First-principles data

[r²SCAN] YSc₄N₅ in R3̄m, No. 166: formation energy = -2.10 eV atom⁻¹